Computed values

Calculations on O (P4₁2₁2, No. 92) with HSE06+D3(BJ) yield a volume of 19.2 Å³/atom.
With DFT (PBEsol), we obtain for Na2MnTeO6 (R3) (spins alternating (0001) planes) a net moment of 0.00 μB/atom.
Calculations on orthorhombic CrB (+4.5% shear strain between [001] and [010]) with DFT-LDA yield a calculated band gap of 0.00 eV. Experimentally, unstrained CrB (orthorhombic, Bf type, Cmcm) has a band gap of 0 eV (metallic, no gap).
Calculations on Li₃MgPt₄Zn₄ (Cm, No. 8) with PET-OMat-S (machine-learned potential) yield an energy of formation of -0.58 eV/atom.
Calculations on FeCoAl₂ (P4/mmm, No. 123) (P4/mmm order with 33% unlike pairs) with DFT-LDA yield a volume of 11.0 Å³/atom.
Calculations on NbVS₄ (C2/m, No. 12) with HSE06+D3(BJ) yield an energy of formation of -1.22 eV/atom.
Calculations on Hf₆Zn₄CdSi (Cmmm, No. 65) with DFT (PBEsol) yield a bulk modulus of 120 GPa.
Calculations on Ta₆VFe (Pmmm, No. 47) with r2SCAN meta-GGA yield a net moment of 0.10 μB/atom.
With DFT (PBEsol), we obtain for Sn6TeSe (Pmm2) a longest distance from Sn to its first shell of neighbours of 3.132 Å.
With vdW-DF2, we obtain for CdTe (P6₄22, No. 181) a shear modulus (Hill average) of 13.09 GPa, a Young's modulus (Hill average) of 34.49 GPa, an elastic constant C11 of 46.96 GPa, an elastic constant C12 of 19.59 GPa, an elastic constant C13 of 24.85 GPa and an elastic constant C33 of 52.84 GPa. Measurements on CdTe (F-43m) find a shear modulus of 13.9 GPa (polycrystal) and a Young's modulus of 36.5 GPa (polycrystal, 298 K, hot-pressed Irtran).
With HSE06 hybrid DFT, we obtain for Cu₃Mo₁₃ (Amm2, No. 38) a calculated band gap of 0.00 eV.
Calculations on Cd3HgSe4 (Pmm2) with HSE06 hybrid DFT yield an energy of formation of -0.64 eV/atom.